DFT results

DFT (r2SCAN) run on In₅P₄Sb, (010)-oriented slab, parent-cubic {110} orientation, with a thickness of about 11 Å finished: calculated band gap = 0.72 eV